Simulation summary

formula	symmetry	system	theory	result
tetragonal Rh3Zn	P4/mmm	on the lattice of Cu3Zn	DFT-r2SCAN	electron-phonon resistivity at 300 K 7.8 micro-ohm cm
tetragonal AuZnAl4	I41/amd	-	HISS	DOS within ~0.4 eV of E_F 0.185 states/eV per atom
monoclinic Mg4STe2Se	Pm	-	SevenNet-l3i5 (machine-learned potential)	G_H 17.09 GPa; polycrystalline Young's modulus (Hill) 44.71 GPa; frequency of the highest optical mode at Γ in the computed cell 304.8 cm-1; mixing energy relative to Mg4STe3 and Mg4SSe3 in the Amm2 structure 13.02 meV atom⁻¹; isotropic Poisson ratio (VRH) 0.308; v_L (polycrystal) 4.342 km/s
monoclinic Ba2Ca2Zn2Bi3As	Cm	-	MACE-MPA-0+D3(BJ) (machine-learned potential)	volume per atom 30.6 Å³ per atom